Simulation summary

Formula & Symmetry & Case & Theory & Remark & Result \\
\hline
hexagonal Ba$_4$Pt$_2$AuZn & P$\bar{6}$m2 & (11$\bar{2}$0)-plane biaxial strain: +0.8% & PBEsol & - & D(E) averaged from about 0.2 eV below to about 0.2 eV above E$_F$ 0.741 states/eV per atom \\
monoclinic AgCu & P2$_1$/m & - & r²SCAN+rVV10 & - & D(E) averaged from about 0.2 eV below to about 0.2 eV above E$_F$ 0.300 states/eV per atom \\
tetragonal TaPd$_7$ & I4/mmm & - & rSCAN & - & D(E) averaged from about 0.2 eV below to about 0.2 eV above E$_F$ 0.399 states/eV per atom \\
Cd2SeTe & - & sheet & LDA & - & D(E) averaged from about 0.2 eV below to about 0.2 eV above E$_F$ 0.250 states/eV per atom \\
rhombohedral MnCr$_2$SnSe$_6$ & R3 & keeping the MnCr$_2$GeSe$_6$ lattice & TM & - & D(E) averaged from about 0.2 eV below to about 0.2 eV above E$_F$ 0.343 states/eV per atom; spin polarization around the Fermi energy 33.71 %; max. atomic spin moment m$_s$ 4.124 Bohr magnetons \\
trigonal PtCo$_4$Ni$_3$ & P3m1 & - & r2SCAN & - & D(E) averaged from about 0.2 eV below to about 0.2 eV above E$_F$ 0.990 states/eV per atom; spin polarization around the Fermi energy -71.37 %; G$_{VRH}$ 94.47 GPa; VRH-averaged elastic modulus E 247.4 GPa; elastic stiffness coefficient c$_{11}$ 379.9 GPa; elastic stiffness coefficient c$_{12}$ 162.9 GPa \\
Ce2N2Cl5 & Cmmm & at 4 GPa & HSE06 & doubtful & D(E) averaged from about 0.2 eV below to about 0.2 eV above E$_F$ 0.398 states/eV per atom \\
rhombohedral Sn$_2$Te$_3$ & R$\bar{3}$m & - & r²SCAN+rVV10 & doubtful: it relaxed to a cell whose proportions differ from the given one's by over 8% & D(E) averaged from about 0.2 eV below to about 0.2 eV above E$_F$ 0.185 states/eV per atom \\